Calculated properties

Calculations on Fe3(PO4)2·8H2O (C2/m, #12) with r²SCAN+U+rVV10 yield a one-dimensional r.m.s. amplitude of vibration of iron atoms at 298 K of 0.091 Å, a one-dimensional r.m.s. amplitude of vibration of hydrogen atoms at 298 K of 0.172 Å, a one-dimensional r.m.s. amplitude of vibration of phosphorus atoms at 298 K of 0.081 Å and a one-dimensional r.m.s. amplitude of vibration of oxygen atoms at 298 K of 0.110 Å. With r2SCAN meta-GGA, we obtain for Ca6HfS8 (Fm-3m) a one-dimensional r.m.s. amplitude of vibration of calcium atoms at 298 K of 0.092 Å, a one-dimensional r.m.s. amplitude of vibration of hafnium atoms at 298 K of 0.082 Å and a one-dimensional r.m.s. amplitude of vibration of sulfur atoms at 298 K of 0.087 Å. Calculations on ScCuSrTe2Se (Cmcm, #63) with r²SCAN+rVV10 yield a one-dimensional r.m.s. amplitude of vibration of strontium atoms at 298 K of 0.108 Å, a one-dimensional r.m.s. amplitude of vibration of copper atoms at 298 K of 0.126 Å, a one-dimensional r.m.s. amplitude of vibration of scandium atoms at 298 K of 0.099 Å, a one-dimensional r.m.s. amplitude of vibration of tellurium atoms at 298 K of 0.093 Å and a one-dimensional r.m.s. amplitude of vibration of selenium atoms at 298 K of 0.093 Å. With r²SCAN+rVV10, we obtain for Cr2TiTe4 (C2/m) a one-dimensional r.m.s. amplitude of vibration of chromium atoms at 298 K of 0.089 Å, a one-dimensional r.m.s. amplitude of vibration of titanium atoms at 298 K of 0.089 Å and a one-dimensional r.m.s. amplitude of vibration of tellurium atoms at 298 K of 0.088 Å.